Simulation summary

Crystal & Space group & System & Theory & Remark & Result \\
\hline
AlRuFeV & F$\bar{4}$3m & p-type conduction & HSE06+SOC & - & maximum power factor divided by relaxation time at room temperature with a Seebeck coefficient magnitude of at least 100 μV/K 9.4 ×10¹⁰ W/(m K² s) \\
Mo$_3$Te$_2$Se$_2$S$_2$ & P3m1 & electron carriers & r2SCAN+SOC & The undoped crystal's own electrons and holes change the coefficient by 10 μV/K or more up to 10²⁰ per cm³ at 300 K, up to 10²⁰ at 600 K and up to 10²⁰ at 900 K, and the second set's often at heavier doping and lower temperature too. Those values, of which some even have their sign reversed, hang on the overlap, and on giving electrons and holes the same relaxation time. r2SCAN can close a real gap. HSE06 gives these bands no gap & highest power factor normalised by the relaxation time at room temperature 1.5 ×10¹⁰ W/(m K² s); highest power factor normalised by the relaxation time at 600 K 3.0 ×10¹⁰ W/(m K² s); highest power factor normalised by the relaxation time at 900 K 3.8 ×10¹⁰ W/(m K² s) \\
AgAsTeO$_6$ & P$\bar{3}$1c & p-type conduction & HSE06+SOC & - & highest power factor normalised by the relaxation time at 900 K 72 ×10¹⁰ W/(m K² s) \\
Ti$_4$Y$_2$O$_{11}$ & C2/c & p-type conduction & HSE06+SOC & - & highest power factor normalised by the relaxation time at room temperature 11 ×10¹⁰ W/(m K² s); highest power factor normalised by the relaxation time at 600 K 16 ×10¹⁰ W/(m K² s); highest power factor normalised by the relaxation time at 900 K 17 ×10¹⁰ W/(m K² s) \\
Sr2ZnWO6 & I4/m & holes & HSE06+SOC & - & highest power factor normalised by the relaxation time at room temperature 37 ×10¹⁰ W/(m K² s); highest power factor normalised by the relaxation time at 600 K 64 ×10¹⁰ W/(m K² s); highest power factor normalised by the relaxation time at 900 K 73 ×10¹⁰ W/(m K² s) \\
C6H5NO7PbS & P-1 & holes & r2SCAN+SOC & - & highest power factor normalised by the relaxation time at 900 K 14 ×10¹⁰ W/(m K² s) \\
BaTi$_6$O$_{13}$ (barium hexatitanate) & P$\bar{1}$ & electron carriers & r2SCAN+SOC & The electrons are so heavy that they may hop rather than move in bands, which the calculation assumes & highest power factor normalised by the relaxation time at 600 K 11 ×10¹⁰ W/(m K² s); highest power factor normalised by the relaxation time at 900 K 11 ×10¹⁰ W/(m K² s) \\
TlC$_4$O$_2$F$_2$ & P$\bar{1}$ & p-type conduction & r2SCAN+SOC & - & highest power factor normalised by the relaxation time at 600 K 19 ×10¹⁰ W/(m K² s) \\
PtS-type platinous oxide & - & electron carriers & HSE06+SOC & - & highest power factor normalised by the relaxation time at room temperature 21 ×10¹⁰ W/(m K² s); highest power factor normalised by the relaxation time at 600 K 57 ×10¹⁰ W/(m K² s); highest power factor normalised by the relaxation time at 900 K 93 ×10¹⁰ W/(m K² s) \\
hexagonal GST-124 & - & p-type conduction & HSE06+SOC & - & maximum power factor divided by relaxation time at room temperature with a Seebeck coefficient magnitude of at least 100 μV/K 16 ×10¹⁰ W/(m K² s) \\
LiAlCl$_4$ (lithium aluminium chloride) & P2$_1$/c & p-type conduction & HSE06+SOC & The holes are so heavy that they may hop rather than move in bands, which the calculation assumes & highest power factor normalised by the relaxation time at 600 K 7.9 ×10¹⁰ W/(m K² s); highest power factor normalised by the relaxation time at 900 K 7.9 ×10¹⁰ W/(m K² s) \\
Ca3(PO4)2 & R-3m & electrons & HSE06+SOC & - & maximum power factor divided by relaxation time at room temperature with a Seebeck coefficient magnitude of at least 100 μV/K 9.9 ×10¹⁰ W/(m K² s) \\
Pb$_5$Zr$_4$TiO$_{15}$ (PZT 80/20) & Cm & electron carriers & HSE06+SOC & - & highest power factor normalised by the relaxation time at room temperature 7.3 ×10¹⁰ W/(m K² s); highest power factor normalised by the relaxation time at 600 K 15 ×10¹⁰ W/(m K² s); highest power factor normalised by the relaxation time at 900 K 23 ×10¹⁰ W/(m K² s) \\
Ca5(AsO4)3F & P-1 & holes & r2SCAN+SOC & The holes are so heavy that they may hop rather than move in bands, which the calculation assumes & highest power factor normalised by the relaxation time at room temperature 4.0 ×10¹⁰ W/(m K² s); highest power factor normalised by the relaxation time at 600 K 5.2 ×10¹⁰ W/(m K² s); highest power factor normalised by the relaxation time at 900 K 5.1 ×10¹⁰ W/(m K² s) \\
Ca5Mo2N7 & P-1 & electrons & r2SCAN+SOC & - & highest power factor normalised by the relaxation time at 900 K 15 ×10¹⁰ W/(m K² s) \\
In$_2$CuAsS$_2$ & I$\bar{4}$m2 & p-type conduction & HSE06+SOC & - & highest power factor normalised by the relaxation time at room temperature 15 ×10¹⁰ W/(m K² s); highest power factor normalised by the relaxation time at 600 K 39 ×10¹⁰ W/(m K² s); highest power factor normalised by the relaxation time at 900 K 57 ×10¹⁰ W/(m K² s) \\